Computed values

With r²SCAN, we obtain for Hg₃Re₃Hf₅ (P4/mmm, no. 123) a formation energy per atom of -0.3 eV atom⁻¹.

Calculations on HfMgGd₂O₆ (Ibca, no. 73) with HSE06 yield a computed band gap Eg of 5.1 eV.

Calculations on gamma-Nb₄N₃ with r²SCAN yield a D_calc of 8.25 g/cc, an energy relative to the most stable decomposition products of 80 meV atom⁻¹, an energy of cohesion of 6.86 eV atom⁻¹ and a N(EF) of 0.35 per eV per atom. Experimentally, NbN0.75 (alloy, tetragonal, I4/mmm) has a density of 8.32 g/cm³ (300 K, 42.9 at.% N).

Calculations on YCu3Al2O6 (C2/m) with r²SCAN yield a compression modulus of 161 GPa.

Calculations on PbBr₂(0001) (P3̄m1, no. 164) with r²SCAN+rVV10 yield a surface energy γ of 0.1 J m⁻².

Calculations on GdNaI₄ (P2/m, no. 10) with HSE06 yield a formation energy per atom of -1.5 eV atom⁻¹.

With HSE06, we obtain for ferroelectric LiNbO3 (R3c) a computed band gap Eg of 5.0 eV. When LiNbO3 (R3c) is measured, the optical gap is 3.78 eV (single crystal, indirect, non-reduced crystal, optical absorption).

With r²SCAN, we obtain for Ti5As4 (P63/mcm) a D_calc of 6.37 g/cc, an energy relative to the most stable decomposition products of 123 meV atom⁻¹, an energy of cohesion of 4.79 eV atom⁻¹ and a N(EF) of 0.69 per eV per atom.

Calculations on SmTaON2 (Pmn21) with r²SCAN (remark: 4f moments left out) yield a magnetic moment per atom of 0.0 μB per atom.

Calculations on the (11-3) surface of Sr3Ta2O8 (C2/c) with r²SCAN yield a surface energy γ of 0.7 J m⁻².

Calculations on Co₂₀Ta₃B₆(111) (Fm3̄m, no. 225) with r²SCAN yield a surface energy γ of 2.6 J m⁻².

With HSE06, we obtain for Cs₂SiSb₂ (C2/c, no. 15) a computed direct gap Eg^dir of 1.59 eV and a computed fundamental gap including spin–orbit effects of 1.24 eV.

Calculations on WTi₃Sb₂O₁₂ (R3̄c, no. 167) with HSE06 yield a volume of 15 Å^3/atom.

With r²SCAN, we obtain for Ru₄Y₃Si₄ (I4/mmm, no. 139) a modulus of rigidity (G) of 73 GPa and a Young's modulus E of 185 GPa.

With r²SCAN, we obtain for Zr₈C₃Se₆ (P2₁/m, no. 11) a largest atomic magnetic moment of 0.44 μB, a Js of 0.00 T, an absolute spin polarisation at the Fermi level of 0.00 % and an energy change from FM to the most stable non-FM ordering of -11 meV per magnetic atom.

Calculations on GeSiS₃ (P2₁/c, no. 14) with r²SCAN+rVV10 yield a D_calc of 2.83 g/cc, an energy relative to the most stable decomposition products of 26 meV atom⁻¹ and an energy of cohesion of 4.15 eV atom⁻¹.